Calculated properties

1. TiAgLaO4 in P4/nmm, holes: HSE06+SOC Seebeck coefficient S at T = 900 K and doping concentration 1e+18 cm⁻³ 840 μV/K, Seebeck coefficient S at T = 900 K and doping concentration 1e+19 cm⁻³ 642 μV/K, Seebeck coefficient S at T = 900 K and doping concentration 1e+20 cm⁻³ 444 μV/K, Seebeck coefficient S at T = 900 K and doping concentration 1e+21 cm⁻³ 251 μV/K
2. Zn4Cu7Ir in P-1, 193Ir Mössbauer spectrum: r²SCAN Ir quadrupole splitting 0.88 mm/s, iridium electric field gradient (Vzz) 5.32 ×10²¹ V/m², asymmetry parameter of the electric field gradient at Ir 0.69
3. Nb2Ir2GaSb in I-42d, 193Ir Mössbauer spectrum: r²SCAN Ir quadrupole splitting -1.84 mm/s, iridium electric field gradient (Vzz) -10.6 ×10²¹ V/m², asymmetry parameter of the electric field gradient at Ir 0.90
4. aragonite-type europous carbonate: r2SCAN+U Curie point 3.0 K, MFA critical temperature Tc 4.1 K, paramagnetic Curie–Weiss temperature 4.1 K, width of the magnon spectrum 0.49 meV, spin-wave stiffness constant D 0.92 meV Å², exchange stiffness 0.04 pJ/m
5. AlCrV in C2/m: r²SCAN convex hull distance ΔE_hull 48 meV per atom
6. alpha-iron tetraphosphide in P2_1/c, Si dopant on a P site, Wyckoff position 4e at (0.49, 0.22, 0.97): DD-RSH-CAM ε(0/1−) − Ev 1.11 eV, Ec − ε(0/1−) 0.71 eV
7. CsTeF6 in R-3m: r²SCAN shortest Te–F bond length 1.96 angstrom, shortest Cs–F bond length 3.12 angstrom
8. ZnCo2Nb2 in P4/mbm: r2SCAN+SOC Co orbital moment for magnetization along the c axis 0.039 μ_B
9. C8H12I2N4Se2 in P-1: r2SCAN+rVV10 shifted to the HSE06 gap Abbe value 6.6
10. RuCo2Mn3As3 in Amm2: r2SCAN+SOC MAE per unit volume 0.25 MJ/m³, magnetic anisotropy energy (MAE) 0.038 meV per magnetic atom, magnetocrystalline anisotropy field μ₀H_A 0.53 T, magnetic hardness parameter κ 0.47, upper limit of the energy product 278 kJ/m³
11. BiBaF6 in P4_2/mcm: HSE06 calculated bandgap energy 1.5 eV
12. IrRhLa6 in P-31c: r²SCAN iridium electric field gradient (Vzz) 0.54 ×10²¹ V/m², asymmetry parameter of the electric field gradient at Ir 0.00, absolute value of eQV_zz/h at the iridium nucleus 10.6 MHz, frequency of the uppermost Ir NQR line 5.29 MHz
13. Sr3SbAs2 in P-62m: r2SCAN+rVV10 shifted to the HSE06 gap α at 589 nm (direct transitions only) 24 per μm
14. CaH2P2O7 in C2/c, at 600 K: r²SCAN median MFP of heat-carrying phonons 11 nm
15. ordered Ba0.5Sr1.5Mg in P4/mmm: r²SCAN partial DOS of Ba 5d states at EF per eV and Ba atom 0.47, partial DOS of Sr 4d states at EF per eV and Sr atom 0.66
16. Mg3BiRb2F12 in R-3m: r2SCAN shifted to the HSE06 gap calculated absorption onset energy minus bandgap 0.03 eV, limiting efficiency of a 0.5-micrometre-thick solar cell based on the direct absorption spectrum 10.4 %
17. Hf2Na5F13 in C2/m, Sc dopant on a Hf site, growth conditions giving the lowest defect formation energy: r2SCAN with HSE06 band edges (remark: further charges may be stable) formation energy in the +1 charge state with the Fermi level at the valence band maximum 1.01 eV, formation energy in the 0 charge state with the Fermi level at the valence band maximum 0.05 eV, formation energy in the -1 charge state with the Fermi level at the valence band maximum 3.53 eV
18. TiSnO4 in Cm, interstitial Ti, in the growth that favours it most: r2SCAN with HSE06 band edges (remark: further charges may be stable) defect formation energy with EF halfway between the VBM and CBM -1.29 eV
19. AgTeSeO6 in C2/c: r²SCAN convex hull distance ΔE_hull 164 meV per atom, energy of cohesion 3.32 eV per atom, N(EF) 0.15 per eV per atom, γ_band 3.15 mJ/(mol K²), calculated density 5.67 g/cm3, energy of formation including the spin-orbit interaction -0.568 eV per atom
20. In2Cu2TeS3 in C2: GW (G₀W₀@r2SCAN) calculated bandgap energy 0.9 eV
21. Nb12PtZn3 in Pmmm: r²SCAN platinum electric field gradient (Vzz) 2.40 ×10²¹ V/m², asymmetry parameter of the electric field gradient at Pt 0.66
22. C16H8O3 in P-1: r2SCAN+rVV10 shifted to the HSE06 gap Abbe value 4.2
23. MgCoP4O12 in C2/c, at 300 K: r2SCAN+U median MFP of heat-carrying phonons 21 nm, median τph (heat carriers) 5.7 ps
24. GeH on BiTeI: HSE06 with a spin-orbit shift (remark: unreliable, as it has next to no gap) calculated band gap of BiTeI 0.974 eV, calculated band gap of GeH 1.952 eV